Simulation summary

Formula	Symmetry	Theory	Ba 5d projected DOS at the Fermi level (states/eV per Ba atom)	In 5s projected DOS at the Fermi level (states/eV per In atom)	In 5p projected DOS at the Fermi level (states/eV per In atom)	Ga 4s projected DOS at the Fermi level (states/eV per Ga atom)	Ga 4p projected DOS at the Fermi level (states/eV per Ga atom)
GaIn4Ba5	P4/mmm	r2SCAN meta-GGA	0.062	0.005	0.061	0.004	0.10